Calculated properties

r2SCAN predicts that Ga$_2$S$_3$ [P6$_1$22, hexagonal] has a mean Bader charge (Ga) of 1.33 e and a mean Bader charge (S) of -0.88 e. r2SCAN predicts that RhCo$_4$ [I4/m, tetragonal] has a nearest neighbours (Co–Co) of 2.49 Å and a nearest neighbours (Co–Rh) of 2.55 Å. r2SCAN gives Np$_3$Se$_5$ [Pnma, orthorhombic] a mean electron mass of 13.00 m_e. r2SCAN gives Ni$_3$Ca$_2$Sr$_2$C$_5$ [C2/m, monoclinic] an interband ε2 (0.5 eV) of 6.8, an interband ε2 (0.75 eV) of 13, an interband ε2 (1 eV) of 15, an interband ε2 (1.25 eV) of 13, an interband ε2 (1.5 eV) of 11 and an interband ε2 (2 eV) of 7.8. r2SCAN gives GaZn$_2$Sc$_2$ [P4/mbm, tetragonal] a volume of 18.1 Å³/atom. r2SCAN predicts that La2Sc2O [P4/mmm] has an interband ε2 (0.5 eV) of 40, an interband ε2 (0.75 eV) of 33, an interband ε2 (1 eV) of 38, an interband ε2 (1.25 eV) of 32, an interband ε2 (1.5 eV) of 22 and an interband ε2 (2 eV) of 15. r2SCAN gives Rh$_2$MoZr$_3$ [P4/mmm, tetragonal] an interband ε2 (3 eV) of 15 and an interband ε2 (5 eV) of 14. r2SCAN gives Sc4Pd3Pt [R-3m] a mean Bader basin volume (Sc) of 10.7 Å³, a mean Bader basin volume (Pd) of 24.1 Å³ and a mean Bader basin volume (Pt) of 27.4 Å³.